SrPo (Fm-3m), temperature: 300
functional: r2SCAN
c-axis phonon thermal conductivity κph at room temperature (Boltzmann transport equation, r²SCAN meta-GGA): 6.29 W m-1 K-1

Sc5Cu2In4 (Pbam)
functional: r2SCAN
calculated density: 6.05 g/cm^3
signed distance to the hull of all other phases (positive above): -1 meV atom⁻¹
atomization energy per atom: 3.91 eV atom⁻¹
total density of states (TDOS) at EF: 0.59 per eV per atom

InBi (Fm-3m)
functional: r2SCAN+rVV10
formation energy from the elements: 0.02 eV atom⁻¹

Ti2SiN (P6_3/mmc)
functional: r2SCAN
modulus of rigidity: 123 GPa
modulus of elasticity: 305 GPa